Calculated properties

## orthorhombic YSc2GaN4 (Cmmm), -0.8% biaxial strain in the (001) plane
DFT (PBEsol) results
average volume per atom: 11.4 A^3/atom

## tetragonal Ca2AuSn (P4/mmm)
rev-vdW-DF2 results
DOS within ~0.2 eV of EF: 0.442 states/eV per atom

## Ba2MgCaSe4 (P2/m)
DFT (PBEsol) results
hole effective mass (harmonic mean over directions): 0.378 mₑ
GH: 24.66 GPa
Young's modulus E in the Hill approximation: 62.99 GPa
νH: 0.277
longitudinal sound speed in the polycrystalline material: 4.098 km/s

## cubic MgAuAgIn (F-43m), on the lattice of MgIrAgIn
DFT (PBEsol) results
DOS within ~0.2 eV of EF: 0.206 states/eV per atom
average electron speed at the Fermi level: 13.81 10⁵ m/s
direction-averaged Drude plasma frequency: 7.870 eV
ρ0λ averaged over transport directions: 11.26 10⁻¹⁶ Ω m²

## monoclinic Y2BiSbTe6 (Pm)
DFT (r2SCAN) results
hole effective mass (harmonic mean over directions): 0.405 mₑ

## 2H-WTe2 (P63/mmc), +1.6% biaxial strain in the (0001) plane
r²SCAN+rVV10 results
strain energy: 6.420 meV per atom
mean in-plane normal stress in the tension-positive convention: 2.447 GPa

## Ge5Si3 (P-4m2)
DFT (r2SCAN) results
formation energy from the elements: 0.01 eV/atom

## TaMoInC (P-3m1)
DFT (r2SCAN) results
basal-plane ρe-ph at 300 K: 30.94 uOhm cm
phonon-limited electrical resistivity ρc at 300 K: 259.7 uOhm cm
dimensionless electron–phonon coupling λel-ph: 0.815
electron mean free path at 300 K: 3.547 nm

## tetragonal MgGeN2 (I-42d)
DFT (PBEsol) results
lowest optical-branch frequency at the BZ center (negative for an imaginary mode): 248.8 1/cm
orientationally averaged electronic relative permittivity εr,∞: 5.135
n∞ (orientational average): 2.266
birefringence (ne − no): 0.087

## orthorhombic SnPbSi (Imm2)
DFT (r2SCAN) results
average volume per atom: 31.4 A^3/atom

## CuAl2-type In2Cu
hybrid DFT (HSE06) results
formation energy from the elements: -0.04 eV/atom

## Ir3Ni (P-6m2)
DFT (r2SCAN) results
basal-plane ρe-ph at 300 K: 17.25 uOhm cm
phonon-limited electrical resistivity ρc at 300 K: 16.01 uOhm cm
dimensionless electron–phonon coupling λel-ph: 0.725
electron mean free path at 300 K: 3.470 nm

## TaTi2Ni6Al3 (Immm)
DFT (r2SCAN) results
average volume per atom: 12.7 A^3/atom

## tetragonal Hg4ZnS5 (I-4m2)
r²SCAN+rVV10 results
remark: doubtful: the gap is so narrow that the bands may be crossed or inverted
computed band gap Eg: 0.14 eV

## Au4AgSn3 (Pmm2), -2% uniaxial strain along [001]
DFT (r2SCAN) results
remark: without LO-TO splitting
top zone-centre optical mode: 167 1/cm

## monoclinic Li2Ga2S3Se (C2)
DFT (PBEsol) results
remark: without LO-TO splitting
top zone-centre optical mode: 379 1/cm